Calculated properties

| Crystal | Symmetry | Case | Theory | Remark | Result | observed |
|---|---|---|---|---|---|---|
| Ge2BiGaTe5 | P3m1 | - | LDA | - | V/N 26.9 Å³ per atom | - |
| rock-salt TiN | Fm-3m | +1.5% biaxial strain in the (001) plane | PBE | - | min. optical phonon freq. at Γ (imag. as negative) 460.8 1/cm | - |
| Li2 Nb1 O6 Ta1 | No. 146 | - | PBEsol | - | lattice constant a 5.199 Å; c-axis lattice parameter 14.17 Å; mass per unit volume 5.762 g/cm3; average nearest-neighbor distance 1.947 Å; shortest Ta nearest-neighbour distance 1.907 Å; longest Ta–neighbour distance in the first coordination sphere 2.092 Å | - |
| Ge2 Mg1 O4 Zn1 | No. 8 | - | PBE | doubtful | electron effective mass 0.74 m_e | - |
| Hf3 O8 Si1 | No. 25 | in the Hf3TiO8 lattice | PBEsol | doubtful | harmonic average of the effective mass of holes over crystal directions 1.145 m_e | - |
| Fe1 N1 O2 Sr1 | No. 123 | +1% isotropic strain within the (001) plane | PBE | - | out-of-plane strain ε⊥ for the (001) orientation -0.486 % | - |
| Al2 As1 Sb1 | No. 156 | +2% [1-100] uniaxial strain, lateral dimensions fixed | LDA | - | harmonic average of the effective mass of holes over crystal directions 0.232 m_e; E(ε) − E(0) 3.348 meV atom⁻¹; stress along the uniaxial loading direction (positive for tension) 2.147 GPa | - |
| In1 N5 Sc4 | No. 166 | - | LAK | - | electron effective mass 0.44 m_e | - |
| Hf1 N1 O2 Y1 | No. 51 | - | PBEsol | - | V/N 13.3 Å³ per atom | - |
| cubic PbZrO3 | No. 221 | - | PBE | - | electron effective mass 0.28 m_e | - |
| La1 O12 Sb5 | No. 166 | -2.4% isotropic strain within the (0001) plane | PBEsol | doubtful | harmonic average of the effective mass of holes over crystal directions 1.486 m_e | - |
| As1 S1 Sb1 Te2 | - | 2D sheet | HSEsol | - | electron affinity χ 4.24 eV | - |
| TaRu2Ag | Fm-3m | - | PBE | - | mean density of states in a window of roughly ±0.2 eV centred on EF 1.379 states/eV per atom; avg. Fermi velocity vF 2.847 10⁵ m/s; modulus of rigidity (Hill average) 63.92 GPa; Young's modulus E in the Hill approximation 175.6 GPa; elastic constant C11 261.0 GPa; elastic constant C12 217.7 GPa | - |
| Al1 Ga2 In2 N6 Sc1 | No. 8 | - | PBEsol | - | shortest N nearest-neighbour distance 1.884 Å; longest N–neighbour distance in the first coordination sphere 2.208 Å | - |
| As4 Li4 Ni1 Pd1 | No. 12 | +1% isotropic strain within the (001) plane | LDA | - | mean density of states in a window of roughly ±0.2 eV centred on EF 0.208 states/eV per atom; E(ε) − E(0) 1.274 meV atom⁻¹; ⟨σ∥⟩ (tension positive) 1.234 GPa | - |
| zinc-blende CdTe | F-43m | - | r2SCAN | - | electron effective mass 0.09 m_e | electron mass = 0.1 m_e (298 K) |